tungsten chromium sulfide (WCrS$_4$) in P-6m2 by DFT-LDA -> calculated band-gap energy 0.1 eV